We ran AMSET without the carriers' screening of phonons (r2SCAN's bands fitted to HSE06's, with spin-orbit coupling) on Cu2SiTe3 in Cmc21 (temperature: 600, bands: hse06, carriers: holes, doping: 19) and found that its μ$_{p}$ at 600 K from AMSET is 201 cm2/V·s, its AMSET-calculated p-type mobility at 600 K along the axis with the second-highest mobility is 246 cm2/V·s, its polar optical phonon (POP) fraction of intrinsic hole scattering at 600 K is 88 %, its inverse hole lifetime due to polar phonons in the impurity-free crystal at 600 K is 15.6 per ps, its hole mobility at p = 10¹⁹ cm⁻³ and 600 K (AMSET) is 115 cm2/V·s and its hole conductivity σ$_{p}$ from AMSET (10¹⁹ holes/cm³, 600 K) is 184 S/cm.
When Cu2ZnGeTe4 in Pc (temperature: 600, bands: hse06, carriers: holes, doping: 19) is calculated with AMSET without the carriers' screening of phonons (r2SCAN's bands fitted to HSE06's, with spin-orbit coupling), the μ$_{p}$ at 600 K from AMSET is 146 cm2/V·s, the AMSET-calculated p-type mobility at 600 K along the axis with the second-highest mobility is 162 cm2/V·s, the polar optical phonon (POP) fraction of intrinsic hole scattering at 600 K is 87 %, the inverse hole lifetime due to polar phonons in the impurity-free crystal at 600 K is 21.6 per ps, the hole mobility at p = 10¹⁹ cm⁻³ and 600 K (AMSET) is 96 cm2/V·s and the hole conductivity σ$_{p}$ from AMSET (10¹⁹ holes/cm³, 600 K) is 155 S/cm.
When Bi1 O4 Y1 in P2/c is calculated with AMSET without the carriers' screening of phonons (r2SCAN's bands fitted to HSE06's, with spin-orbit coupling), the μ$_{p}$ at 600 K from AMSET is 0.0 cm2/V·s, the (S²σ)_max for hole doping (AMSET, T = 600 K) is 1.6 μW/(cm K²), the thermoelectric power from AMSET for 10¹⁹ holes/cm³ at 600 K is 536 μV/K, the dimensionless figure of merit at 600 K, optimized over hole concentration, for an assumed phonon thermal conductivity is 0.09, the AMSET-calculated p-type mobility at 600 K along the axis with the second-highest mobility is 0.0 cm2/V·s and the inverse hole lifetime due to polar phonons in the impurity-free crystal at 600 K is 796.1 per ps.
We ran AMSET without the carriers' screening of phonons (r2SCAN's bands fitted to HSE06's, with spin-orbit coupling) on Cs1 Cu3 O2 in P$\bar{3}$m1 (temperature: 600, bands: hse06, carriers: holes, doping: 19) and found that its μ$_{p}$ at 600 K from AMSET is 2 cm2/V·s, its AMSET-calculated p-type mobility at 600 K along the axis with the second-highest mobility is 3 cm2/V·s, its polar optical phonon (POP) fraction of intrinsic hole scattering at 600 K is 99 %, its inverse hole lifetime due to polar phonons in the impurity-free crystal at 600 K is 786.7 per ps, its hole mobility at p = 10¹⁹ cm⁻³ and 600 K (AMSET) is 2 cm2/V·s and its hole conductivity σ$_{p}$ from AMSET (10¹⁹ holes/cm³, 600 K) is 3 S/cm.
We ran AMSET without the carriers' screening of phonons (r2SCAN's bands fitted to HSE06's, with spin-orbit coupling) on delafossite CuRhO$_{2}$ in R$\bar{3}$m (temperature: 600, bands: hse06, carriers: holes, doping: 19) and found that its μ$_{p}$ at 600 K from AMSET is 12 cm2/V·s, its AMSET-calculated p-type mobility at 600 K along the axis with the second-highest mobility is 16 cm2/V·s, its polar optical phonon (POP) fraction of intrinsic hole scattering at 600 K is 56 %, its inverse hole lifetime due to polar phonons in the impurity-free crystal at 600 K is 34.5 per ps, its hole mobility at p = 10¹⁹ cm⁻³ and 600 K (AMSET) is 8 cm2/V·s and its hole conductivity σ$_{p}$ from AMSET (10¹⁹ holes/cm³, 600 K) is 12 S/cm.
We ran AMSET without the carriers' screening of phonons (r2SCAN's bands fitted to HSE06's, with spin-orbit coupling) on Cd3 S1 Se2 in Cc and found that its μ$_{p}$ at 600 K from AMSET is 10 cm2/V·s, its (S²σ)_max for hole doping (AMSET, T = 600 K) is 8.4 μW/(cm K²), its thermoelectric power from AMSET for 10¹⁹ holes/cm³ at 600 K is 424 μV/K, its dimensionless figure of merit at 600 K, optimized over hole concentration, for an assumed phonon thermal conductivity is 0.38, its AMSET-calculated p-type mobility at 600 K along the axis with the second-highest mobility is 9 cm2/V·s and its inverse hole lifetime due to polar phonons in the impurity-free crystal at 600 K is 190.9 per ps.
When Cu1 Sc1 Te4 Tl2 Zn1 in R3m (temperature: 600, bands: hse06, carriers: holes, doping: 19) is calculated with AMSET without the carriers' screening of phonons (r2SCAN's bands fitted to HSE06's, with spin-orbit coupling), the μ$_{p}$ at 600 K from AMSET is 23 cm2/V·s, the AMSET-calculated p-type mobility at 600 K along the axis with the second-highest mobility is 29 cm2/V·s, the polar optical phonon (POP) fraction of intrinsic hole scattering at 600 K is 96 %, the inverse hole lifetime due to polar phonons in the impurity-free crystal at 600 K is 175.5 per ps, the hole mobility at p = 10¹⁹ cm⁻³ and 600 K (AMSET) is 21 cm2/V·s and the hole conductivity σ$_{p}$ from AMSET (10¹⁹ holes/cm³, 600 K) is 34 S/cm.
When Au3 Cu3 Ta2 Te8 in R3m (temperature: 600, bands: hse06, carriers: holes, doping: 19) is calculated with AMSET without the carriers' screening of phonons (r2SCAN's bands fitted to HSE06's, with spin-orbit coupling), the μ$_{p}$ at 600 K from AMSET is 126 cm2/V·s, the AMSET-calculated p-type mobility at 600 K along the axis with the second-highest mobility is 131 cm2/V·s, the polar optical phonon (POP) fraction of intrinsic hole scattering at 600 K is 90 %, the inverse hole lifetime due to polar phonons in the impurity-free crystal at 600 K is 24.5 per ps, the hole mobility at p = 10¹⁹ cm⁻³ and 600 K (AMSET) is 75 cm2/V·s and the hole conductivity σ$_{p}$ from AMSET (10¹⁹ holes/cm³, 600 K) is 120 S/cm.
When Cd5 O1 S4 in I$\bar{4}$m2 is calculated with AMSET without the carriers' screening of phonons (r2SCAN's bands fitted to HSE06's, with spin-orbit coupling), the μ$_{p}$ at 600 K from AMSET is 4 cm2/V·s, the (S²σ)_max for hole doping (AMSET, T = 600 K) is 7.6 μW/(cm K²), the thermoelectric power from AMSET for 10¹⁹ holes/cm³ at 600 K is 497 μV/K, the dimensionless figure of merit at 600 K, optimized over hole concentration, for an assumed phonon thermal conductivity is 0.35, the AMSET-calculated p-type mobility at 600 K along the axis with the second-highest mobility is 5 cm2/V·s and the inverse hole lifetime due to polar phonons in the impurity-free crystal at 600 K is 287.0 per ps.
We ran AMSET without the carriers' screening of phonons (r2SCAN's bands fitted to HSE06's, with spin-orbit coupling) on Ba6 N2 Se3 in R$\bar{3}$c (temperature: 600, bands: hse06, carriers: holes, doping: 19) and found that its μ$_{p}$ at 600 K from AMSET is 1 cm2/V·s, its AMSET-calculated p-type mobility at 600 K along the axis with the second-highest mobility is 0.0 cm2/V·s, its polar optical phonon (POP) fraction of intrinsic hole scattering at 600 K is 96 %, its inverse hole lifetime due to polar phonons in the impurity-free crystal at 600 K is 839.0 per ps, its hole mobility at p = 10¹⁹ cm⁻³ and 600 K (AMSET) is 1 cm2/V·s and its hole conductivity σ$_{p}$ from AMSET (10¹⁹ holes/cm³, 600 K) is 1 S/cm.
When Cd3 Mg1 Se4 in P$\bar{4}$3m is calculated with AMSET without the carriers' screening of phonons (r2SCAN's bands fitted to HSE06's, with spin-orbit coupling), the μ$_{p}$ at 600 K from AMSET is 9 cm2/V·s, the (S²σ)_max for hole doping (AMSET, T = 600 K) is 8.7 μW/(cm K²), the thermoelectric power from AMSET for 10¹⁹ holes/cm³ at 600 K is 437 μV/K, the dimensionless figure of merit at 600 K, optimized over hole concentration, for an assumed phonon thermal conductivity is 0.38, the AMSET-calculated p-type mobility at 600 K along the axis with the second-highest mobility is 9 cm2/V·s and the inverse hole lifetime due to polar phonons in the impurity-free crystal at 600 K is 208.7 per ps.
We ran AMSET without the carriers' screening of phonons (r2SCAN's bands fitted to HSE06's, with spin-orbit coupling) on La1 Pt1 Rh3 Sb1 Te3 Y3 in R3m and found that its μ$_{p}$ at 600 K from AMSET is 265 cm2/V·s, its (S²σ)_max for hole doping (AMSET, T = 600 K) is 32.3 μW/(cm K²), its thermoelectric power from AMSET for 10¹⁹ holes/cm³ at 600 K is 278 μV/K, its dimensionless figure of merit at 600 K, optimized over hole concentration, for an assumed phonon thermal conductivity is 1.11, its AMSET-calculated p-type mobility at 600 K along the axis with the second-highest mobility is 265 cm2/V·s and its inverse hole lifetime due to polar phonons in the impurity-free crystal at 600 K is 23.5 per ps.